Computed values

formula; symmetry; theory; largest longitudinal e [C/m²]; largest longitudinal d [pC/N]; largest shear d [pC/N]; size of hydrostatic d [pC/N]; largest longitudinal g [mV m/N]; largest thickness coupling k2 [%]
sulvanite Cu3VS4; P-43m; r2SCAN; 0.11; 2.6; 4.6; 0.0; 41.0; 0.3
TaO(PO4); Cc; r2SCAN; 11.6; 56.7; 66.3; 15.3; 32.7; 32.0